| Crystal | System | Method | Remark | Result |
|---|---|---|---|---|
| excess fluorine atom in a-W4N | in one cell, at the most stable site, with nearby atoms W 2.08, W 2.10, W 2.24 Å away | DFT-r2SCAN | a most stable site has a host atom moved to another place, and a lower one may have been missed; a learned potential made the glass | lowest of the three normal-mode frequencies of fluorine in a rigid host 184 cm-1; F local vibrational mode (LVM) frequency (middle of three, fixed host) 389 cm-1; F vibrational frequency (frozen host, highest of three modes) 473 cm-1 |
| atomic fluorine adsorbed on the aluminum-terminated (100) surface of NiAl | the most weakly bound atom of an adsorbed layer of 10.6 F atoms/nm² (7 per cell), with the others left on the surface, most stable site | rev-vdW-DF2 | metastable, as a structure with a displaced host atom lies lower | lowest of the three F normal-mode frequencies in a rigid host 47 cm-1; median of the three fluorine vibration frequencies in the rigid-lattice approximation 99 cm-1; F vibrational frequency (highest of three modes, frozen lattice) 577 cm-1 |
| excess fluorine atom in a-Ta50N32O18 | in one cell, at the most stable site, with nearby atoms Ta 2.13, Ta 2.14, N 2.46 Å away | DFT-r2SCAN | a learned potential made the glass | lowest of the three normal-mode frequencies of fluorine in a rigid host 215 cm-1; F local vibrational mode (LVM) frequency (middle of three, fixed host) 292 cm-1; F vibrational frequency (frozen host, highest of three modes) 432 cm-1 |
| the transition state for diffusion of F into the Pd(111) surface | the most weakly bound atom of an adsorbed layer of 5.0 F atoms/nm² (3 per cell), with the others left on the surface, between its most stable site on the surface and that 2.15 to 4.3 Å deep | rev-vdW-DF2 | the saddle leads to a state with a displaced host atom | smaller of the two fluorine normal-mode frequencies transverse to the reaction path with the host immobilized 124 cm-1; higher frequency of the two F modes orthogonal to the reaction coordinate in a rigid host 147 cm-1 |
| excess fluorine atom in a-Ru70Ta30 | in one cell, at the most stable site, with nearby atoms Ta 2.16, Ta 2.20, Ta 2.24, Ru 2.29 Å away | DFT-r2SCAN | a most stable site has a host atom moved to another place, and a lower one may have been missed; a learned potential made the glass | lowest of the three normal-mode frequencies of fluorine in a rigid host 244 cm-1; F local vibrational mode (LVM) frequency (middle of three, fixed host) 286 cm-1; F vibrational frequency (frozen host, highest of three modes) 362 cm-1 |
| transition state for F diffusion into Ir(111) | 1.7 F atoms/nm², between its most stable site on the surface and that 2.15 to 4.3 Å deep | rev-vdW-DF2 | the saddle leads to a state with a displaced host atom | smaller of the two fluorine normal-mode frequencies transverse to the reaction path with the host immobilized 389 cm-1; higher frequency of the two F modes orthogonal to the reaction coordinate in a rigid host 453 cm-1 |